Pt9CrMg2 (P4/mmm)
functional: DFT-r2SCAN
fractional change in magnetic moment per fractional change in volume: 0.89
bulk modulus of elasticity: 213 GPa

Ca2ZnF8 (P-1)
functional: DFT-r2SCAN
nearest-neighbour Zn–F distance: 1.91 Å
shortest F–F bond length: 1.99 Å
nearest-neighbour Ca–F distance: 2.25 Å

C21H16O3 (P21)
functional: r2SCAN+rVV10
mh* along b: 6.9 m0
mh* (∥ a): 7.4 m0

C15H12O7 (P-1)
functional: DFT-HSE06
calculated Eg^dir: 3.53 eV
calculated Eg^SOC: 3.52 eV